r²SCAN predicts that an extra C atom in amorphous Ta4N (in one cell, at the highest saddle of the easiest endless path, with nearby atoms Ta 2.01, Ta 2.02, Ta 2.11, Ta 2.20 Å away) (remark: a learned potential made the glass; no mode is imaginary here, as the unstable one also moves the host) has a frequency of the lowest of three localized C vibrations with the host held fixed of 66 1/cm, a rigid-host ν<sub>vib</sub>(C) for the middle of the three modes of 664 1/cm and a highest of the three local vibrational mode (LVM) frequencies of C in the frozen host of 888 1/cm.